## amorphous InGaZnO4 cooled from the melt at 270 K/ps, O atom (neighbours Ga at 1.79 Å (which has 4 O), Ga at 1.82 Å (4 O), In at 2.55 Å (4 O); 2.3 Å from the defect) at an O vacancy (charge 0; the missing O was bonded to 2 In and 1 Ga; nearest metals In at 1.0 Å, In at 2.2 Å, Ga at 2.9 Å, Ga at 3.4 Å and Zn at 3.7 Å)
LAK with a full core hole on r²SCAN geometries results
remark: such values missed their lab check; a learned potential made the glass; the structure isn't a minimum in HSE06
shift of the onset of the O K-edge absorption (relative to the same atom without the defect): -1.03 eV
shift of the centroid of the O K-edge absorption (relative to the same atom without the defect): -0.17 eV